Relaxed structures from a DFT study of a Si dangling bond (backed by three O) near the interface of SiO2 on Si0.5Ge0.5(001) strained to Si

They can include metastable forms and reference structures, such as a clean host or a free molecule. Learned potentials proposed many of the starting structures, and made any amorphous part.

A reaction's end (Ge44H8NO69Si89, net moment 1 μB), relaxed in r2SCAN:
211
Lattice="10.8886 0 0 0 10.8886 0 0.5626 0.159 30.5215" pbc="T T T"
O 2.856 8.163 0.112
O 8.37 2.677 0.228
Si 4.395 4.17 0.623
Si 1.68 7.094 0.569
Si 3.928 9.324 0.606
Si 1.323 1.241 0.686
Si 7.275 1.551 0.741
Si 7.503 7.36 0.737
Si 9.143 9.119 0.721
Si 9.443 3.787 0.816
Si 2.787 5.404 1.855
Ge 0.135 8.243 1.95
Ge 5.617 8.233 1.92
Ge 5.72 2.814 2.032
Si 8.313 5.504 1.975
Si 2.809 10.881 1.989
Si 8.273 10.83 2.096
Ge 0.095 2.628 2.152
Ge 4.218 1.396 3.34
Ge 4.201 6.77 3.289
Si 1.525 4.081 3.375
Ge 9.711 6.798 3.411
Si 1.489 9.559 3.418
Ge 9.613 1.268 3.545
Si 7.024 4.168 3.458
Si 6.875 9.556 3.463
Si 2.875 8.18 4.729
Si 2.884 2.769 4.772
Si 8.319 2.77 4.843
Ge 0.168 5.398 4.834
Ge 5.553 5.439 4.815
Si 8.303 8.196 4.777
Ge 0.141 10.814 4.915
Ge 5.53 10.903 4.852
Ge 1.547 1.386 6.211
Ge 6.961 1.398 6.233
Si 4.192 4.087 6.221
Si 9.663 4.071 6.246
Ge 1.568 6.818 6.198
Ge 6.971 6.828 6.208
Si 4.154 9.515 6.204
Si 9.609 9.487 6.258
Ge 5.582 2.776 7.643
Si 2.868 5.425 7.628
Si 8.298 5.412 7.606
Ge 0.148 8.17 7.627
Ge 5.576 8.218 7.62
Si 2.838 10.857 7.614
Si 8.288 10.869 7.631
Ge 0.16 2.747 7.654
Ge 4.18 1.359 9.003
Si 1.548 4.084 9.043
Si 6.983 4.098 9.047
Ge 4.204 6.811 9.046
Ge 9.649 6.768 9.019
Si 1.51 9.53 9.034
Si 6.948 9.551 9.041
Ge 9.634 1.35 9.053
Si 2.888 2.747 10.435
Ge 11.033 5.384 10.444
Si 2.854 8.21 10.441
Si 8.3 8.172 10.383
Ge 5.551 10.894 10.437
Si 8.305 2.757 10.46
Ge 5.602 5.421 10.461
Ge 11.024 10.844 10.466
Ge 1.563 1.359 11.843
Ge 1.539 6.781 11.837
Si 9.597 9.48 11.807
Si 4.171 9.572 11.847
Ge 6.915 1.404 11.864
Si 4.222 4.074 11.857
Si 9.664 4.067 11.874
Ge 7.008 6.817 11.858
Si 2.909 5.413 13.247
Ge 10.957 8.115 13.203
Ge 5.588 8.246 13.192
Si 8.221 10.805 13.163
Ge 11.072 2.728 13.256
Si 8.343 5.417 13.277
Si 2.865 10.889 13.313
Ge 5.563 2.796 13.363
Ge 9.609 1.243 14.492
Si 1.459 9.442 14.546
Si 1.593 4.075 14.649
Ge 4.27 6.849 14.616
Si 7.024 4.146 14.733
Si 6.92 9.537 14.664
Ge 4.174 1.396 14.813
Ge 9.643 6.775 14.758
Si 10.936 10.715 15.856
Si 8.383 2.656 15.953
Si 2.803 8.166 15.958
Ge 11.129 5.379 16.093
Ge 5.818 5.705 16.111
Si 8.267 8.232 16.08
Si 3.024 2.991 16.215
Ge 5.623 10.889 16.165
O 1.081 0.883 16.565
Si 10.084 3.596 17.249
Si 3.98 9.608 17.342
Si 7.325 1.163 17.407
Si 4.236 4.598 17.352
Si 1.832 6.579 17.39
Si 9.444 9.745 17.371
Si 0.811 1.987 17.721
O 2.303 2.644 17.706
Ge 6.942 7.176 17.77
O 3.071 5.631 17.902
O 8.418 10.926 17.908
H 3.066 10.559 18.034
O 5.023 3.975 18.636
H 9.643 3.989 18.599
O 6.823 2.012 18.709
O 1.12 7.207 18.713
O 10.006 8.961 18.704
Si 5.328 8.547 18.872
O 0.361 1.171 19.047
Si 6.333 3.401 19.379
O 7.552 4.48 19.433
Si 10.648 7.663 19.45
O 9.605 6.41 19.462
Si 8.021 6.033 19.654
O 5.946 9.821 19.732
O 4.705 7.525 20.005
Si 10.945 1.187 20.631
O 5.868 3.079 20.876
O 9.35 1.116 20.972
O 11.058 8.111 20.951
O 0.677 2.555 21.194
O 7.759 6.353 21.241
Si 5.657 10.367 21.235
O 4.676 0.757 21.307
O 0.731 10.738 21.27
O 3.274 2.932 21.486
Si 4.533 7.639 21.616
Si 4.736 2.319 21.732
O 1.597 4.92 21.886
Si 10.965 9.403 21.922
O 7.062 10.832 21.858
O 3.01 7.248 21.99
Si 8.616 0.217 22.118
Si 1.805 3.305 22.06
O 4.934 9.157 22.05
O 9.387 9.685 22.184
O 5.486 6.607 22.402
Si 6.993 6.099 22.655
Si 2.318 6.036 22.81
O 7.01 4.536 23.099
O 5.224 2.525 23.265
O 0.822 9.116 23.323
O 8.757 0.977 23.53
O 1.59 2.785 23.577
O 3.473 5.221 23.601
O 1.31 6.62 23.919
O 7.592 6.964 23.888
Si 6.226 3.505 24.085
H 2.025 3.245 24.304
Si 0.621 7.977 24.458
O 9.949 7.688 24.623
O 7.237 2.579 24.937
Si 8.115 1.221 24.985
O 5.374 4.393 25.139
Si 3.939 5.121 25.135
Si 8.534 7.21 25.18
H 3.572 10.504 25.408
O 7.206 10.817 25.399
H 2.216 0.533 25.639
H 4.593 1.641 25.711
O 2.784 4.197 25.812
O 4.048 6.589 25.788
O 1.218 8.42 25.874
O 9.345 1.448 26.009
O 8.7 5.819 26.009
N 2.801 10.697 26.03
O 7.97 8.381 26.16
O 5.448 8.846 26.156
Si 6.891 9.571 26.397
O 0.776 2.694 26.645
Si 2.079 9.403 26.847
Si 4.542 7.689 26.872
Si 10.168 2.255 27.137
Si 2.044 3.586 27.113
O 9.37 3.632 27.474
Si 8.96 5.207 27.486
O 3.25 8.448 27.479
O 3.107 2.657 27.888
O 5.269 4.195 27.906
O 6.906 10.192 27.898
O 1.608 4.823 28.042
O 5.406 6.876 27.988
O 1.068 9.992 27.968
O 10.165 6.06 28.189
O 5.401 1.492 28.251
O 7.592 5.368 28.325
O 10.355 1.218 28.373
Si 4.577 2.853 28.522
Si 6.007 5.487 28.579
Si 6.16 0.252 28.979
Si 0.574 5.562 29.035
Si 11.039 10.782 29.036
O 9.934 9.766 29.667
O 1.397 6.749 29.764
H 7.763 7.286 29.829
O 5.098 10.231 29.801
O 7.257 0.918 29.958
O 4.458 3.149 30.111
O 10.921 4.481 30.098
H 2.465 2.331 30.245
O 5.734 5.431 30.184
O 1.009 0.33 30.329

A reaction's end (Ge44H8NO69Si89, net moment 1 μB), relaxed in HSE06:
211
Lattice="10.8886 0 0 0 10.8886 0 0.5626 0.159 30.5215" pbc="T T T"
O 2.868 8.169 0.115
O 8.378 2.678 0.259
Si 1.709 7.095 0.612
Si 1.343 1.257 0.746
Si 4.404 4.15 0.65
Si 3.933 9.318 0.658
Si 7.288 1.562 0.799
Si 7.511 7.359 0.799
Si 9.142 9.103 0.771
Si 9.426 3.79 0.892
Si 2.807 5.399 1.875
Si 8.3 5.497 2.03
Ge 0.139 8.232 1.978
Ge 5.622 8.238 1.96
Si 2.807 10.866 2.026
Ge 5.715 2.805 2.073
Si 8.277 10.816 2.121
Ge 0.101 2.632 2.195
Ge 4.204 6.77 3.319
Ge 4.21 1.388 3.376
Si 1.545 4.081 3.397
Ge 9.71 6.795 3.446
Si 1.491 9.544 3.448
Si 7.019 4.164 3.496
Si 6.887 9.554 3.493
Ge 9.607 1.262 3.576
Si 2.875 8.174 4.746
Si 2.886 2.771 4.791
Ge 5.551 5.433 4.846
Si 8.305 8.2 4.79
Si 8.314 2.772 4.859
Ge 0.175 5.384 4.851
Ge 0.141 10.801 4.936
Ge 5.533 10.892 4.875
Ge 1.552 1.381 6.225
Si 4.187 4.081 6.244
Ge 1.575 6.808 6.216
Ge 6.984 6.827 6.226
Si 4.151 9.504 6.221
Ge 6.967 1.392 6.252
Si 9.661 4.061 6.26
Si 9.602 9.479 6.277
Si 2.865 5.412 7.642
Si 8.299 5.397 7.611
Ge 0.147 8.165 7.63
Ge 5.575 8.213 7.627
Si 2.838 10.843 7.62
Si 8.284 10.855 7.639
Ge 0.156 2.74 7.66
Ge 5.582 2.772 7.65
Ge 4.178 1.352 9.006
Si 1.547 4.074 9.049
Si 6.988 4.088 9.048
Ge 9.644 6.762 9.02
Si 1.511 9.52 9.035
Si 6.949 9.542 9.048
Ge 9.628 1.344 9.056
Ge 4.2 6.806 9.052
Si 2.885 2.739 10.434
Ge 11.03 5.377 10.441
Si 2.851 8.207 10.438
Si 8.298 8.166 10.381
Ge 5.551 10.884 10.438
Si 8.302 2.752 10.459
Ge 5.603 5.409 10.455
Ge 11.021 10.832 10.461
Ge 1.562 1.346 11.837
Si 4.22 4.063 11.85
Ge 1.54 6.775 11.834
Si 9.593 9.473 11.804
Si 4.162 9.567 11.842
Ge 6.916 1.396 11.866
Si 9.658 4.061 11.868
Ge 7.007 6.807 11.852
Ge 11.068 2.722 13.239
Si 2.912 5.404 13.233
Ge 10.957 8.116 13.196
Ge 5.581 8.24 13.178
Si 8.222 10.792 13.161
Si 8.337 5.406 13.267
Si 2.861 10.878 13.308
Ge 5.555 2.787 13.357
Ge 9.612 1.24 14.485
Si 1.458 9.441 14.547
Si 1.593 4.068 14.624
Ge 4.263 6.845 14.605
Si 7.016 4.14 14.72
Ge 9.635 6.773 14.738
Si 6.907 9.531 14.651
Ge 4.165 1.386 14.809
Si 8.368 2.648 15.934
Si 10.929 10.709 15.851
Si 2.801 8.16 15.954
Ge 11.13 5.38 16.055
Ge 5.811 5.701 16.098
Si 8.248 8.222 16.057
Si 3.013 2.99 16.193
Ge 5.615 10.877 16.161
O 1.063 0.84 16.623
Si 10.07 3.607 17.2
Si 4.227 4.59 17.333
Si 3.978 9.591 17.349
Si 9.421 9.735 17.335
Si 7.32 1.156 17.393
Si 1.831 6.563 17.367
Si 0.793 2.013 17.699
O 2.285 2.656 17.683
Ge 6.932 7.17 17.757
O 3.068 5.623 17.896
O 8.413 10.919 17.896
H 3.072 10.538 18.054
O 5.016 3.96 18.619
H 9.643 4.005 18.554
O 6.817 2.002 18.703
O 1.106 7.183 18.693
O 9.991 8.94 18.665
Si 5.334 8.542 18.882
O 11.221 1.291 19.076
Si 6.327 3.394 19.355
O 7.547 4.467 19.422
Si 10.634 7.651 19.405
O 9.594 6.4 19.466
Si 8.01 6.021 19.627
O 5.927 9.832 19.744
O 4.762 7.527 20.057
Si 10.917 1.252 20.642
O 5.859 3.094 20.865
O 11.047 8.127 20.904
O 9.328 1.181 21.007
O 7.744 6.324 21.225
Si 5.633 10.401 21.226
O 0.693 10.773 21.227
O 4.645 0.785 21.309
O 0.659 2.578 21.287
O 3.267 2.974 21.505
Si 4.728 2.346 21.719
Si 4.575 7.673 21.652
Si 10.921 9.431 21.835
O 7.03 10.882 21.859
O 1.585 4.94 21.983
O 3.053 7.256 22.018
Si 8.588 0.238 22.103
Si 1.811 3.323 22.112
O 4.913 9.208 22.073
O 9.346 9.697 22.109
O 5.549 6.71 22.506
Si 7.044 6.126 22.665
Si 2.34 6.074 22.846
O 6.992 4.573 23.146
O 5.214 2.539 23.261
O 0.771 9.169 23.25
O 8.747 0.921 23.555
O 1.666 2.78 23.634
O 3.484 5.268 23.652
O 7.781 6.963 23.85
O 1.345 6.709 23.951
Si 6.214 3.509 24.089
H 2.002 3.326 24.35
Si 0.664 8.083 24.424
O 10.047 7.804 24.843
O 7.222 2.563 24.924
Si 8.116 1.22 24.995
O 5.345 4.345 25.174
Si 3.948 5.135 25.176
Si 8.602 7.226 25.212
H 2.503 0.327 25.476
O 7.203 10.833 25.468
O 1.435 8.711 25.705
O 4.098 6.603 25.831
O 2.754 4.27 25.863
H 3.928 10.502 25.914
O 9.365 1.471 25.99
O 8.761 5.833 26.025
O 7.922 8.358 26.163
O 5.419 8.912 26.253
N 3.016 10.812 26.261
Si 6.913 9.582 26.461
O 0.823 2.656 26.679
H 3.181 0.686 26.931
Si 4.598 7.666 26.935
Si 2.11 9.36 26.985
Si 10.188 2.247 27.137
Si 2.071 3.575 27.153
O 9.417 3.632 27.461
Si 9.028 5.209 27.499
O 3.274 8.413 27.548
O 3.204 2.592 27.78
O 5.355 4.165 27.913
O 5.466 6.848 28.016
O 1.11 10.02 28.014
O 6.948 10.18 27.961
O 5.397 1.435 28.238
O 1.664 4.723 28.179
O 10.266 6.038 28.16
O 10.352 1.181 28.345
O 7.658 5.372 28.329
Si 4.64 2.839 28.527
Si 6.079 5.455 28.618
Si 6.187 0.242 29.044
Si 0.61 5.54 29.108
Si 11.023 10.797 29.102
O 9.959 9.748 29.693
O 1.448 6.74 29.777
O 5.106 10.227 29.83
H 7.772 7.27 29.891
O 7.254 0.968 29.983
O 4.459 3.155 30.088
O 10.875 4.519 30.159
O 5.78 5.387 30.2
O 1.021 0.385 30.331
H 2.512 2.321 30.291

A reaction's end (Ge44H8NO69Si89, net moment 1 μB), relaxed in HSE06:
211
Lattice="10.8886 0 0 0 10.8886 0 0.5626 0.159 30.5215" pbc="T T T"
O 2.873 8.152 0.157
O 8.375 2.67 0.271
Si 4.397 4.161 0.633
Si 1.699 7.084 0.605
Si 3.941 9.312 0.645
Si 1.324 1.215 0.71
Si 9.15 9.104 0.748
Si 7.281 1.542 0.767
Si 7.514 7.346 0.778
Si 9.447 3.78 0.854
Si 2.808 5.401 1.883
Ge 5.713 2.796 2.048
Si 8.315 5.491 2.013
Ge 0.141 8.229 1.976
Ge 5.63 8.222 1.954
Si 2.806 10.86 2.019
Si 8.279 10.817 2.115
Ge 0.117 2.624 2.173
Ge 4.211 6.764 3.319
Ge 4.214 1.383 3.363
Si 1.541 4.078 3.397
Ge 9.715 6.789 3.439
Si 1.49 9.544 3.447
Si 7.017 4.155 3.477
Si 6.886 9.551 3.488
Ge 9.623 1.261 3.557
Si 2.89 2.762 4.794
Ge 5.557 5.429 4.839
Si 2.879 8.171 4.753
Si 8.308 8.191 4.798
Si 8.322 2.761 4.853
Ge 0.177 5.389 4.854
Ge 0.142 10.805 4.935
Ge 5.533 10.895 4.871
Ge 1.55 1.379 6.228
Ge 6.966 1.39 6.248
Si 4.194 4.08 6.242
Ge 1.573 6.808 6.22
Ge 6.977 6.821 6.226
Si 4.156 9.508 6.222
Si 9.663 4.062 6.256
Si 9.609 9.481 6.278
Si 2.871 5.416 7.647
Si 8.303 5.402 7.618
Ge 0.15 8.164 7.641
Ge 5.577 8.211 7.634
Si 2.841 10.849 7.628
Si 8.289 10.861 7.646
Ge 0.158 2.74 7.666
Ge 5.587 2.769 7.656
Ge 4.182 1.354 9.014
Ge 9.649 6.762 9.03
Si 1.511 9.524 9.044
Ge 9.633 1.346 9.066
Si 1.548 4.077 9.055
Si 6.987 4.092 9.058
Ge 4.204 6.807 9.062
Si 6.949 9.546 9.053
Si 2.888 2.742 10.443
Si 2.852 8.207 10.45
Si 8.3 8.167 10.39
Ge 5.553 10.889 10.447
Si 8.303 2.753 10.47
Ge 5.606 5.415 10.469
Ge 11.034 5.38 10.453
Ge 11.025 10.838 10.473
Ge 1.563 1.353 11.849
Ge 1.54 6.778 11.847
Si 9.595 9.476 11.812
Ge 6.913 1.401 11.876
Si 4.221 4.068 11.861
Si 9.66 4.064 11.878
Ge 7.007 6.813 11.865
Si 4.165 9.571 11.852
Si 2.913 5.408 13.248
Ge 10.955 8.116 13.209
Ge 5.581 8.242 13.191
Si 8.22 10.797 13.167
Ge 11.068 2.725 13.254
Si 8.34 5.412 13.279
Si 2.864 10.884 13.319
Ge 5.556 2.792 13.37
Ge 9.607 1.243 14.491
Si 1.592 4.071 14.641
Ge 4.267 6.846 14.619
Si 1.46 9.442 14.553
Si 7.018 4.147 14.733
Si 6.91 9.534 14.662
Ge 4.167 1.39 14.821
Ge 9.636 6.775 14.755
Si 8.373 2.654 15.945
Si 10.932 10.715 15.854
Si 2.803 8.163 15.963
Ge 11.129 5.378 16.074
Ge 5.817 5.708 16.114
Si 8.249 8.227 16.072
Si 3.012 2.99 16.212
Ge 5.616 10.879 16.17
O 1.07 0.868 16.587
Si 10.076 3.601 17.224
Si 4.229 4.593 17.346
Si 9.428 9.743 17.346
Si 7.318 1.164 17.403
Si 1.829 6.57 17.382
Si 3.98 9.593 17.357
Si 0.796 1.996 17.715
O 2.287 2.649 17.696
Ge 6.94 7.174 17.777
O 3.068 5.628 17.894
O 8.413 10.927 17.889
H 3.065 10.547 18.041
O 5.022 3.966 18.622
H 9.637 4.007 18.569
O 6.817 2.013 18.702
O 1.104 7.197 18.695
O 9.992 8.943 18.662
Si 5.337 8.549 18.894
O 11.217 1.219 19.053
Si 6.329 3.4 19.373
O 7.55 4.474 19.418
Si 10.638 7.665 19.427
O 9.598 6.411 19.468
Si 8.021 6.021 19.659
O 5.94 9.84 19.73
O 4.759 7.531 20.05
Si 10.942 1.238 20.639
O 5.86 3.098 20.872
O 11.05 8.151 20.909
O 9.357 1.179 21.014
O 0.688 2.607 21.177
O 7.761 6.312 21.248
Si 5.662 10.401 21.226
O 4.672 0.781 21.292
O 0.725 10.779 21.25
O 3.274 2.957 21.506
Si 4.732 2.337 21.731
Si 4.581 7.674 21.656
O 7.068 10.875 21.833
O 1.628 4.975 21.873
Si 10.958 9.437 21.882
O 3.059 7.28 22.017
Si 8.616 0.251 22.127
Si 1.805 3.358 22.055
O 4.953 9.202 22.062
O 9.386 9.719 22.158
O 5.547 6.684 22.478
Si 7.037 6.109 22.688
Si 2.342 6.074 22.818
O 6.989 4.553 23.149
O 5.223 2.52 23.263
O 0.823 9.125 23.264
O 8.729 0.965 23.561
O 1.543 2.865 23.565
O 3.483 5.25 23.616
O 1.329 6.662 23.919
O 7.734 6.952 23.881
Si 6.206 3.497 24.104
H 1.972 3.292 24.31
Si 0.683 8.043 24.451
H 0.627 0.576 24.572
O 10.034 7.756 24.764
Si 8.094 1.214 25.014
O 7.203 2.561 24.956
O 5.328 4.341 25.168
Si 3.926 5.125 25.152
Si 8.604 7.223 25.217
H 3.329 10.754 25.332
O 7.196 10.809 25.442
O 2.74 4.235 25.819
O 4.073 6.575 25.823
O 1.4 8.567 25.776
O 9.317 1.464 26.036
O 8.755 5.825 26.037
O 7.973 8.374 26.175
O 5.458 8.82 26.213
N 2.827 10.808 26.201
Si 6.892 9.555 26.431
O 0.769 2.716 26.685
H 3.107 0.714 26.751
Si 4.551 7.666 26.92
Si 2.152 9.441 26.91
Si 2.049 3.588 27.124
Si 10.171 2.24 27.156
O 9.374 3.615 27.512
Si 8.999 5.197 27.509
O 3.253 8.394 27.544
O 3.162 2.639 27.82
O 5.34 4.164 27.93
O 6.911 10.178 27.933
O 5.418 6.842 28.024
O 1.664 4.779 28.128
O 1.126 9.93 28.067
O 10.222 6.032 28.199
O 5.388 1.465 28.281
O 7.633 5.386 28.344
O 10.38 1.169 28.36
Si 4.601 2.851 28.532
Si 6.049 5.469 28.605
Si 6.17 0.239 29.012
Si 0.606 5.539 29.077
Si 11.046 10.748 29.065
O 9.933 9.739 29.691
O 1.421 6.725 29.808
O 5.116 10.227 29.848
H 7.777 7.266 29.873
O 7.261 0.926 29.976
O 4.417 3.172 30.106
O 10.916 4.484 30.141
H 2.493 2.257 30.24
O 5.774 5.398 30.207
O 0.967 0.325 30.38
